First-principles data

compound, symmetry, case, theory, remark, result
Sn2Y, "Cmcm, #63", -, DFT (r2SCAN), -, ratio of the second-greatest to the greatest of the three principal plasma energies 0.82; share of sunlight that a flat surface absorbs 37 %; transmittance of daylight through a film 10 nm thick 25.7 %; plasmonic quality −ε1/ε2 at 555 nm 0.20; reflectance at 555 nm 55 %; contrast of the reflectance between polarisations at 555 nm 4 points
SiV2, "Pnma, #62", -, DFT (r2SCAN), -, ratio of the second-greatest to the greatest of the three principal plasma energies 0.84; share of sunlight that a flat surface absorbs 42 %; transmittance of daylight through a film 10 nm thick 19 %; plasmonic quality −ε1/ε2 at 633 nm 0.00; reflectance at 633 nm 57 %; contrast of the reflectance between polarisations at 633 nm 0 points
GeNi8, "I4/mmm, #139", -, r2SCAN+rVV10, -, ratio of the second-greatest to the greatest of the three principal plasma energies 0.96; share of sunlight that a flat surface absorbs 30 %; transmittance of daylight through a film 10 nm thick 22 %; plasmonic quality −ε1/ε2 at 633 nm 0.57; reflectance at 633 nm 67 %; contrast of the reflectance between polarisations at 633 nm 2 points
CaSnZn, "P63mc, #186", -, DFT (r2SCAN), -, ratio of the second-greatest to the greatest of the three principal plasma energies 1; share of sunlight that a flat surface absorbs 46 %; transmittance of daylight through a film 10 nm thick 8 %; plasmonic quality −ε1/ε2 at 800 nm 0.00; reflectance at 800 nm 51 %; contrast of the reflectance between polarisations at 800 nm 3 points
Ca3N, "P-3m1, #164", -, r2SCAN+rVV10, -, ratio of the second-greatest to the greatest of the three principal plasma energies 1; share of sunlight that a flat surface absorbs 52 %; transmittance of daylight through a film 10 nm thick 65 %; plasmonic quality −ε1/ε2 at 1064 nm 0.66; reflectance at 1064 nm 70 %; contrast of the reflectance between polarisations at 1064 nm 42 points
Ir2NiSi2Y, "Imma, #74", -, DFT (r2SCAN), -, ratio of the second-greatest to the greatest of the three principal plasma energies 0.92; share of sunlight that a flat surface absorbs 49 %; transmittance of daylight through a film 10 nm thick 28 %; plasmonic quality −ε1/ε2 at 633 nm 0.00; reflectance at 633 nm 53 %; contrast of the reflectance between polarisations at 633 nm 20 points
Hf2Zr2N3, C2/m, -, DFT (r2SCAN), -, ratio of the second-greatest to the greatest of the three principal plasma energies 0.85; share of sunlight that a flat surface absorbs 40 %; transmittance of daylight through a film 10 nm thick 23 %; plasmonic quality −ε1/ε2 at 633 nm 0.15; reflectance at 633 nm 60 %; contrast of the reflectance between polarisations at 633 nm 4 points
Bi4HfTi4, "I4/m, #87", -, DFT (r2SCAN), -, ratio of the second-greatest to the greatest of the three principal plasma energies 0.39; share of sunlight that a flat surface absorbs 51 %; transmittance of daylight through a film 200 nm thick 0.00 %; plasmonic quality −ε1/ε2 at 555 nm 0.00; reflectance at 555 nm 47 %; contrast of the reflectance between polarisations at 555 nm 5 points
AlCu7, "Fm-3m, #225", -, DFT (r2SCAN), -, ratio of the second-greatest to the greatest of the three principal plasma energies 1; share of sunlight that a flat surface absorbs 21 %; transmittance of daylight through a film 10 nm thick 41 %; plasmonic quality −ε1/ε2 at 633 nm 1.78; reflectance at 633 nm 77 %; contrast of the reflectance between polarisations at 633 nm 0 points
Cu2Sn, P63/mmc, -, DFT (r2SCAN), -, ratio of the second-greatest to the greatest of the three principal plasma energies 0.87; share of sunlight that a flat surface absorbs 19 %; plasmonic quality −ε1/ε2 at 1550 nm 0.22; reflectance at 1550 nm 80 %; contrast of the reflectance between polarisations at 1550 nm 6 points
Nb3SiC, Cmcm, -, r2SCAN+rVV10, -, ratio of the second-greatest to the greatest of the three principal plasma energies 0.68; share of sunlight that a flat surface absorbs 42 %; transmittance of daylight through a film 10 nm thick 21 %; plasmonic quality −ε1/ε2 at 633 nm 0.00; reflectance at 633 nm 55 %; contrast of the reflectance between polarisations at 633 nm 4 points
AlCoFe6, "P4/mmm, #123", -, DFT (r2SCAN), -, ratio of the second-greatest to the greatest of the three principal plasma energies 0.93; share of sunlight that a flat surface absorbs 37 %; transmittance of daylight through a film 200 nm thick 0.00 %; plasmonic quality −ε1/ε2 at 555 nm 0.08; reflectance at 555 nm 54 %; contrast of the reflectance between polarisations at 555 nm 2 points
BFeSi, "C2/m, #12", -, DFT (r2SCAN), -, ratio of the second-greatest to the greatest of the three principal plasma energies 0.48; share of sunlight that a flat surface absorbs 52 %; transmittance of daylight through a film 10 nm thick 19 %; plasmonic quality −ε1/ε2 at 300 nm 0.00; reflectance at 300 nm 46 %; contrast of the reflectance between polarisations at 300 nm 10 points
CP2Sc4, "Pbam, #55", -, DFT (r2SCAN), -, ratio of the second-greatest to the greatest of the three principal plasma energies 0.90; share of sunlight that a flat surface absorbs 65 %; transmittance of daylight through a film 10 nm thick 41 %; plasmonic quality −ε1/ε2 at 633 nm 0.00; reflectance at 633 nm 32 %; contrast of the reflectance between polarisations at 633 nm 10 points
NbSnTi2, "Fm-3m, #225", -, DFT (r2SCAN), -, ratio of the second-greatest to the greatest of the three principal plasma energies 1; share of sunlight that a flat surface absorbs 44 %; transmittance of daylight through a film 10 nm thick 19 %; plasmonic quality −ε1/ε2 at 633 nm 0.00; reflectance at 633 nm 55 %; contrast of the reflectance between polarisations at 633 nm 0 points
ScSnTi2, "Cmcm, #63", -, DFT (r2SCAN), -, ratio of the second-greatest to the greatest of the three principal plasma energies 0.68; share of sunlight that a flat surface absorbs 44 %; transmittance of daylight through a film 10 nm thick 21 %; plasmonic quality −ε1/ε2 at 633 nm 0.00; reflectance at 633 nm 56 %; contrast of the reflectance between polarisations at 633 nm 9 points
Cr3Ga2Mn, "P4mm, #99", -, DFT (r2SCAN), -, ratio of the second-greatest to the greatest of the three principal plasma energies 1; share of sunlight that a flat surface absorbs 47 %; transmittance of daylight through a film 10 nm thick 21 %; plasmonic quality −ε1/ε2 at 633 nm 0.00; reflectance at 633 nm 49 %; contrast of the reflectance between polarisations at 633 nm 4 points
In8Mg, "I4/mmm, #139", -, DFT (r2SCAN), -, ratio of the second-greatest to the greatest of the three principal plasma energies 1; share of sunlight that a flat surface absorbs 10 %; transmittance of daylight through a film 10 nm thick 15 %; plasmonic quality −ε1/ε2 at 633 nm 2.77; reflectance at 633 nm 90 %; contrast of the reflectance between polarisations at 633 nm 1 points
BaCuBi, P63/mmc, "wavelength: 555, thickness: 200", DFT-PBEsol, "only rough, in a semimetal", ratio of the second-greatest to the greatest of the three principal plasma energies 1
Sc5Pt2Bi, I4/mcm, -, DFT (r2SCAN), -, ratio of the second-greatest to the greatest of the three principal plasma energies 0.79; share of sunlight that a flat surface absorbs 48 %; transmittance of daylight through a film 10 nm thick 39 %; plasmonic quality −ε1/ε2 at 633 nm 0.07; reflectance at 633 nm 48 %; contrast of the reflectance between polarisations at 633 nm 3 points
La2IrCu, P21/m, -, DFT (r2SCAN), -, ratio of the second-greatest to the greatest of the three principal plasma energies 0.87; share of sunlight that a flat surface absorbs 44 %; transmittance of daylight through a film 10 nm thick 27 %; plasmonic quality −ε1/ε2 at 350 nm 0.229; reflectance at 350 nm 52 %; contrast of the reflectance between polarisations at 350 nm 2 points
IrSi3Sr, "I4mm, #107", -, DFT (r2SCAN), -, ratio of the second-greatest to the greatest of the three principal plasma energies 0.85; share of sunlight that a flat surface absorbs 39 %; transmittance of daylight through a film 10 nm thick 32 %; plasmonic quality −ε1/ε2 at 633 nm 0.67; reflectance at 633 nm 63 %; contrast of the reflectance between polarisations at 633 nm 29 points
B2NiTa2, "Immm, #71", -, DFT (r2SCAN), -, ratio of the second-greatest to the greatest of the three principal plasma energies 0.84; share of sunlight that a flat surface absorbs 45 %; transmittance of daylight through a film 10 nm thick 28 %; plasmonic quality −ε1/ε2 at 633 nm 0.00; reflectance at 633 nm 50 %; contrast of the reflectance between polarisations at 633 nm 6 points
Mg2SrZn4, "Immm, #71", -, DFT (r2SCAN), -, ratio of the second-greatest to the greatest of the three principal plasma energies 0.93; share of sunlight that a flat surface absorbs 24 %; transmittance of daylight through a film 200 nm thick 0.00 %; plasmonic quality −ε1/ε2 at 555 nm 1.09; reflectance at 555 nm 73 %; contrast of the reflectance between polarisations at 555 nm 9 points
Pd3Zn4, "Immm, #71", -, DFT (r2SCAN), -, ratio of the second-greatest to the greatest of the three principal plasma energies 0.78; share of sunlight that a flat surface absorbs 29 %; transmittance of daylight through a film 10 nm thick 35 %; plasmonic quality −ε1/ε2 at 532 nm 0.56; reflectance at 532 nm 59 %; contrast of the reflectance between polarisations at 532 nm 18 points
Ge4Mn4Zr3, "Immm, #71", -, DFT (r2SCAN), -, ratio of the second-greatest to the greatest of the three principal plasma energies 0.85; share of sunlight that a flat surface absorbs 48 %; transmittance of daylight through a film 10 nm thick 26 %; plasmonic quality −ε1/ε2 at 633 nm 0.00; reflectance at 633 nm 49 %; contrast of the reflectance between polarisations at 633 nm 6 points
Bi8Se9, "R-3m, #166", -, r2SCAN+rVV10, "only rough, in a semimetal", ratio of the second-greatest to the greatest of the three principal plasma energies 1
Cu7Ni, "R-3m, #166", -, DFT (r2SCAN), -, ratio of the second-greatest to the greatest of the three principal plasma energies 1; share of sunlight that a flat surface absorbs 23 %; transmittance of daylight through a film 10 nm thick 33 %; plasmonic quality −ε1/ε2 at 633 nm 1.00; reflectance at 633 nm 70 %; contrast of the reflectance between polarisations at 633 nm 2 points
ordered Hf0.2Ti0.8Se2, "P-3m1, #164", -, r2SCAN+D4, "only rough, in a semimetal", ratio of the second-greatest to the greatest of the three principal plasma energies 1
Ta11W5, "Pm, #6", -, r2SCAN+rVV10, -, ratio of the second-greatest to the greatest of the three principal plasma energies 0.99; share of sunlight that a flat surface absorbs 35 %; transmittance of daylight through a film 10 nm thick 25 %; plasmonic quality −ε1/ε2 at 1064 nm 2.61; reflectance at 1064 nm 89 %; contrast of the reflectance between polarisations at 1064 nm 1 points
BSTa2, "P63/mmc, #194", -, DFT (r2SCAN), -, ratio of the second-greatest to the greatest of the three principal plasma energies 1; share of sunlight that a flat surface absorbs 43 %; transmittance of daylight through a film 200 nm thick 0.00 %; plasmonic quality −ε1/ε2 at 555 nm 0.00; reflectance at 555 nm 45 %; contrast of the reflectance between polarisations at 555 nm 2 points
ErGa3Os, "Pm-3m, #221", -, DFT (r2SCAN), -, ratio of the second-greatest to the greatest of the three principal plasma energies 1; share of sunlight that a flat surface absorbs 48 %; transmittance of daylight through a film 10 nm thick 21 %; plasmonic quality −ε1/ε2 at 300 nm 0.00; reflectance at 300 nm 44 %; contrast of the reflectance between polarisations at 300 nm 0 points